- tin diselenide (SnSe2) (#227): r2SCAN+rVV10 distance to the next valence band 0.11 eV
- CdInAlCl6 (#149): r2SCAN+rVV10 shifted to the HSE06 gap refractive index at 589 nm (across c) 1.90, refractive index at 589 nm (along c) 1.91
- FeCoNi2 (#139): r²SCAN interband ε2 (0.5 eV) 12, interband ε2 (0.75 eV) 12, interband ε2 (1 eV) 24, interband ε2 (1.25 eV) 32, interband ε2 (1.5 eV) 34, interband ε2 (2 eV) 30
- MgHf4Zn5 (#123): r²SCAN (remark: metallic, and in good metals electrons carry most of the heat) bulk over shear modulus 2.39, longitudinal sound speed 4.03 km/s, transverse sound speed 2.09 km/s, mean sound speed 2.34 km/s, Debye temperature 268 K, minimum lattice thermal conductivity 0.68 W/(m K)